Relaxed structures from a DFT study of the gas-phase oxidative addition Ir(EtCp) + GeH4 → IrH(EtCp)(GeH3)

They can include metastable forms and fragments. Learned potentials proposed many of the starting structures.

A free molecule (7 C, 1 Ge, 13 H and 1 Ir atoms, singlet), relaxed in ωB97X-D3(BJ):
22
pbc="F F F"
Ir 0.752 1.027 -0.527
C 0.095 -2.472 0.102
H -0.429 -3.427 -0.053
H 0.945 -2.664 0.776
H 0.497 -2.134 -0.864
C -0.857 -1.428 0.682
H -1.27 -1.78 1.644
H -1.716 -1.284 0.007
C -0.227 -0.084 0.921
C -0.933 1.192 0.893
H -1.966 1.337 0.579
C -0.005 2.191 1.234
H -0.192 3.265 1.225
C 1.253 1.566 1.607
H 2.15 2.09 1.935
C 1.109 0.174 1.459
H 1.872 -0.578 1.649
Ge -0.498 0.736 -2.58
H -0.08 1.774 -3.656
H -2.031 0.916 -2.403
H -0.334 -0.645 -3.258
H 1.862 0.225 -1.371
